DFT results

| formula | symmetry | system | functional | remark | result |
|---|---|---|---|---|---|
| SiH2Cl2_ad on the NiSi(111) facet terminated by both Ni and Si and already bearing PF3 at a surface density of 2.6 nm⁻² | - | cell cross-section 1.16 nm^2 | optB88-vdW//rev-vdW-DF2 | the same calculation in rev-vdW-DF2 missed its lab check on clean surfaces | ΔE_ads (negative for stable adsorption) -0.49 eV; change in adsorption energy relative to the clean surface (positive = weaker binding) 0.00 eV |
| Sb_1 on clean InAs(110) | - | - | transition-state theory on rev-vdW-DF2 with r2SCAN+rVV10's prefactor | the same calculation in r2SCAN+rVV10 missed its lab check on barriers | site-to-site jump frequency per path along the second-easiest direction at 25 °C 4.9e-06 s⁻¹; site-to-site jump frequency per path along the second-easiest direction at 100 °C 0.018 s⁻¹; site-to-site jump frequency per path along the second-easiest direction at 250 °C 220 s⁻¹; site-to-site jump frequency per path along the second-easiest direction at 400 °C 39000 s⁻¹ |
| 4H-SiC | P63mc | C on Si's site next to N on C's site, 4H polytype, charge 0, Cs symmetry, local vibrational mode: the 2nd highest of 3, mostly of atoms other than the defect's C and N, in a phonon gap | DFT-r2SCAN | - | kinetic-energy fraction of the mode carried by the higher-contributing of 2 C atoms 1.57 Å from the defect's C 0.25; E_kin(atom)/E_kin(mode) for one C at 1.58 Å from the defect C 0.11; mode KE fraction on a C neighbor at 1.57 Å from the defect C (lower value of 2 such neighbors) 0.10; mode KE fraction on one nearby C 0.07 |
| net deposition reaction MoO2Cl2 (g) + 10 SiHCl3 (g) -> MoSi2 (s) + 8 SiCl4 (g) + 3 H2 (g) + 2 H2O (g) | - | - | r2SCAN+rVV10//rev-vdW-DF2 | this method missed its lab check, putting depositions too far uphill | ΔE_elec of reaction -2.74 eV; reaction free energy ΔG(T = 200 °C, p_i = 1 bar for each gas) -2.79 eV; reaction free energy ΔG(T = 300 °C, p_i = 1 bar for each gas) -2.84 eV; reaction free energy ΔG(T = 400 °C, p_i = 1 bar for each gas) -2.88 eV |
| MoF6(ads) → MoF5(ads) + F(ads) on Mo3Si(110) (Si termination, Mo precoverage 17.7 nm⁻²) | - | cell cross-section 1.35 nm^2 | optB88-vdW//rev-vdW-DF2 | the same calculation in rev-vdW-DF2 missed its lab check on clean surfaces' barriers; it may split as it lands; no saddle, as the path falls straight to the products | E_a along the proposed path (from the adsorbed reactant) 0.02 eV |
| ZrO2/SiO2 bilayer on (001) silicon | - | Si atom (bonded to 2 O at 1.63 to 1.64 Å and 2 Si at 2.32 to 2.36 Å; 5.8 Å from the defect's centre; 0.5 Å into the Si from the Si/SiO2 interface at the channel's upper face) at interstitial H (charge -1; 2.8 Å into the amorphous SiO2 from the Si/SiO2 interface at the channel's upper face) in a stack | HSE06 ΔSCF | atoms' shifts narrowly missed their lab check; one small model of the interface; atoms move off their sites; the frozen core made Si's shifts 12% too large in test molecules | Si 2p core-level shift relative to the mean binding energy inside defect-free Si 1.59 eV |
| Si | - | Te_Si–Au_Si center, charge +1, spin 1, about C3v symmetry, nucleus: Si with 4 Si at 2.34 to 2.36 Å, 5.79 Å from the atom with the most spin, mean of 3 alike | DFT-HSE06 | the ground state is unsure; the isotropic part lacks core polarization | A_iso(²⁹Si) -5.82 MHz; A_dip(²⁹Si) (A∥ = A_iso + 2A_dip) -1.49 MHz |
| boundary diffusion of Ru along the Σ5 (001) TGB in face-centered cubic Ir | - | - | RPBE | the same calculation in r2SCAN missed its lab check | energy of substitutional Ru relative to the lowest-energy Ru configuration there 0.00 eV; energy of substitutional Ru paired with an Ir-site vacancy, relative to the lowest-energy Ru state there 1.10 eV; relative energy of the Ru interstitial or interstitialcy, referenced to the most stable Ru state there 2.39 eV |
| zinc-blende AlAs | F-43m | Be on Al's site next to Be on Al's site, in its lowest form at each charge | DFT-HSE06 | not checked against measurements | relaxation volume in charge state 0 -13.0 Å³; minimum dE_f/dε over defect orientations for biaxial tensile strain in the (001) plane, charge state 0 17 meV/%; max. slope of formation energy vs. (001) biaxial tensile strain across orientational variants of the defect, charge 0 160 meV/%; rate of change of the formation energy with uniaxial-stress tensile strain along [110], q = 0, lowest value over orientations -23 meV/%; dE_f/dε for uniaxial stress ∥ [110] (ε > 0 in tension, q = 0, max. over orientations) 118 meV/% |
| elementary step HCOOH* → CHOH* + O* on Ru(0001) precovered with 1.9 cyclopentadienyl groups per nm² | - | cell cross-section 1.59 nm^2 | optB88-vdW//rev-vdW-DF2 | the same calculation in rev-vdW-DF2 missed its lab check on clean surfaces' barriers | reaction barrier measured from the adsorbed reactant 0.73 eV |
| Si0.5Ge0.5(100)-(2×1), with one H on each dimer atom | - | etch step (*Ge)(*Si)(*SiH)GeH + HF(g) → (*Si)(*SiH)GeHF + *GeH (HF breaking the Ge-Ge back bond), at the Ge that starts bonded to H at 1.54, Si at 2.40, Si at 2.46 and Ge at 2.44 Å, whose 2.44 Å bond breaks, 1.22 nm² cell | r2SCAN+rVV10 | one random arrangement of the alloy | product Ge-F bond length (new bond) 1.77 Å; product Ge-H bond length (new bond) 1.53 Å |
| Zr(NMe2)4 adsorbed on Ge(100)-(2×1), with one OH and one H on each dimer, and every OH on the same side of the row | - | coverage 0.78 per nm², reacted: ZrC8H25N4 (with H from the surface, on O) | HSE06-D3//r2SCAN+rVV10 | not checked against measurements; other products may be lower | reactive adsorption energy from the gas (negative if exothermic) -2.73 eV |